Calculations on tetragonal ZnMnGe in I4/mmm with DFT-r2SCAN yield a largest spin moment within a sphere of 3.29 μB and a best other order less best altermagnet of -108 meV per magnetic atom.

Calculations on orthorhombic Ga2VTi3 in Cmmm with DFT-r2SCAN yield an interband ε2 (0.5 eV) of 47, an interband ε2 (0.75 eV) of 36, an interband ε2 (1 eV) of 29, an interband ε2 (1.25 eV) of 31, an interband ε2 (1.5 eV) of 29 and an interband ε2 (2 eV) of 23.